First-principles data

1. MgLi3 [Pm-3m], on the lattice of MgGa3: DFT-PBEsol theoretical E_g 0.00 eV
2. C₂₅H₂₀BrNO₃ [P1, triclinic], pressurized to 1.5 GPa: PBEsol+D3(BJ) theoretical minimum direct band gap 2.935 eV
3. LaPdZn [Pnma, orthorhombic], +1% uniaxial deformation along [001]: r2SCAN+SOC density of states within about 0.4 eV of the Fermi energy 0.621 states/eV per atom
4. Ge₃Hg₃Se₅Te [C2/m, monoclinic]: DFT-r2SCAN cell volume per atom 23.7 Å³/atom